DFT results

Q: What does r2SCAN+rVV10 give for GaEt3 adsorbed on hydroxylated wurtzite ZnO(10-10), with 3.0 terminal OH, 3.0 bridging OH and 3.0 H2O per nm² (coverage 0.75 × 10¹⁴ cm⁻², molecular state)?
A: The distortion energy of the surface on adsorption is 0.44 eV, the ΔE_def of the adsorbate is 0.35 eV, the interaction energy between the deformed adsorbate and the deformed surface is -2.04 eV and the nonlocal dispersion contribution to the adsorption energy is -0.56 eV.